Calculated properties

With r2SCAN, we obtain for CsKPoO3 (space group P-3m1, No. 164) an electrons per atom (filled shells, O 2p) of 5.1 and a band centre from the valence band top (filled shells, O 2p) of -1.08 eV.